Simulation summary

| crystal | case | functional | remark | net Ru growth per cycle at 400 °C [atoms/nm²] |
|---|---|---|---|---|
| ruthenium deposition on the (0001) face of ruthenium by thermal ALD with (η5-C5H5)Ru(CO)2(CH3), CH$_3$CH$_2$I and H$_2$ dosed in that order | doses: 10 Pa for 2 s then 100 Pa for 10 s then 100 Pa for 10 s, with 5 s purges | a mean-field microkinetic model on r2SCAN+rVV10//rev-vdW-DF2 (worse than guessing on published processes) | this model missed its lab check; the model has no sink for the precursor's carbon, so any that stays limits growth; self-limited growth, with solid C favoured | 1.2 |